Compound	System	Functional	Remark	Result
clean TiN(100) surface	reaction WF6 → WF5* + F* at a full inhibitor layer of aniline (bound by aniline → C6H6N* + ½ H2; 4.5 per nm²), 1.78 nm² cell, gas at 10 Pa	transition-state theory on optB88-vdW//r2SCAN+rVV10	not checked against measurements; from a constrained structure, not a true saddle; the top may be a constrained point on the way into the layer; with estimated vibrations	Arrhenius E_a of the reaction from the adsorbed state at 400 °C 1.43 eV; log k (base 10, k in s⁻¹) for the surface reaction from the adsorbed state at 400 °C 1.5; log10 of the reaction probability per impingement at T = 400 °C -10.2
amorphous HfO₂ with 6.7 OH/nm²	reaction Hf(NMe2)4 → HfC8H24N4(H)* (in which the surface's O-H bond parts, with what it took from the surface in brackets; Hf(NMe2)4 = tetrakis(dimethylamido)hafnium) at a full inhibitor layer of hexanethiol (bound by HexSH + OH* → C6H13S* + H2O; 4.2 per nm²), 1.19 nm² cell, gas at 10 Pa	transition-state theory on ωB97M-V//r2SCAN+rVV10	not checked against measurements; one patch of a glass that a learned potential made; with estimated vibrations	Arrhenius E_a of the reaction from the adsorbed state at 250 °C 1.56 eV; log k (base 10, k in s⁻¹) for the surface reaction from the adsorbed state at 250 °C -7.8; log10 of the forward rate per site in s⁻¹ at 250 °C, ignoring the reverse reaction -15.5
amorphous Ta₂O₅ with 4.7 OH/nm²	reaction O-H* + HfCl4 → O-HfCl3* + HCl at a full inhibitor layer of butanethiol (bound by BuSH + OH* → C4H9S* + H2O; 3.1 per nm²), 1.27 nm² cell, gas at 10 Pa	transition-state theory on r2SCAN+rVV10	not checked against measurements; an unconfirmed saddle; one patch of a glass that a learned potential made; the slab has a lower form; with estimated vibrations	Arrhenius E_a of the reaction from the adsorbed state at 250 °C 0.86 eV; log₁₀ of the Arrhenius prefactor for the surface reaction starting from the adsorbed state, in s⁻¹, at 250 °C 13.1; log k (base 10, k in s⁻¹) for the surface reaction from the adsorbed state at 250 °C 4.8; log10 of the reaction probability per impingement at T = 250 °C 0.0
amorphous Al₂O₃ with 7.2 OH/nm²	reaction O-H* + AlMe3 → O-AlMe2* + CH4 (AlMe3 = trimethylaluminium) at a full inhibitor layer of bis(dimethylamino)dimethylsilane (bound by SiMe2(NMe2)2 + H* → SiC4H12N* + C2H7N; 1.8 per nm²), less one molecule per cell,, 1.11 nm² cell, gas at 10 Pa	transition-state theory on r2SCAN+rVV10	not checked against measurements; one patch of a glass that a learned potential made; the slab has a lower form; with estimated vibrations	Arrhenius E_a of the reaction from the adsorbed state at 250 °C 0.75 eV; log₁₀ of the Arrhenius prefactor for the surface reaction starting from the adsorbed state, in s⁻¹, at 250 °C 13.1; log k (base 10, k in s⁻¹) for the surface reaction from the adsorbed state at 250 °C 5.9; common logarithm of the rate coefficient for the reverse process (per second) at 250 °C -7.3; activation energy from the local Arrhenius slope for gaseous product desorption at 250 °C 0.15 eV; log10 of the prefactor of desorption of the gaseous product in s⁻¹ at 250 °C 13.1